DFT results

HCOOH adsorbed on GaN(0001), with OH on three in four of the top Ga atoms and H2O on the rest, coverage 0.95 per nm², intact by r²SCAN+rVV10 (remark: not checked against measurements; the slab has an unscreened polarization field; the surface is metastable, as it has a lower form) → E<sub>ad</sub> (negative values indicate attraction to the surface) -0.83 eV
α-cristobalite SiO<sub>2</sub>(101) slab with 4.9 single Si–OH groups per square nanometer of surface, reaction O-SiH2(NMe2)* + NH3 → O-SiH2(NH2)* + HNMe2 (co-reactant's ligand exchange; following O-H* + SiH2(NMe2)2 → O-SiH2(NMe2)* + HNMe2; the grafted Si is bonded to one O of the surface), 1.63 nm² cell by RPBE//r²SCAN+rVV10 (remark: not checked against measurements) → E(pre-reaction complex) − E(surface) − E(gas-phase reactant) -0.34 eV, energy of the separated products relative to the separated reactants -0.14 eV, reaction energy at the best site found, after byproduct desorption and relative to the separated reactants -0.22 eV, reaction energy from isolated reactants to adsorbed products (before desorption) -0.29 eV, gaseous product desorption energy 0.15 eV
hydroxylated β-Ga2O3(010), with 5.8 terminal OH and 5.8 bridging OH per nm², C atom (in C4H10Ga; bonded to 2 H, C and Ga; C-C 1.54 Å, C-Ga 1.97 Å) of the adsorbed product of the step O-H* + GaEt3 → O-GaEt2* + C2H6, coverage 0.73 per nm² by r²SCAN ΔSCF on r²SCAN+rVV10 geometries (remark: not checked against measurements; the product may have lower forms) → C 1s core-level shift vs. C bonded to 2 H, C and Ga in gas-phase GaEt3 -1.01 eV, initial-state component of the C 1s BE shift referenced to C with 2 H, C and Ga neighbors in gaseous Ga(C2H5)3 0.10 eV, final-state (screening) part of the C 1s shift (relative to C bonded to 2 H, C and Ga in gaseous GaEt3) -1.11 eV
OH adsorbed on Ir(111) precovered with 6.8 CN per nm², 1.03 nm² cell by r²SCAN+rVV10//rev-vdW-DF2 (remark: the same calculation in rev-vdW-DF2 missed its lab check on clean surfaces; the layer rearranges into a higher form than its reference, and a lower one may exist; the search may have missed a lower arrangement of the layer) → formation energy with H<sub>2</sub>O(g) and H<sub>2</sub>(g) as reference states 0.43 eV, ΔE<sub>ads</sub> relative to the clean surface (positive = weaker adsorption) 0.34 eV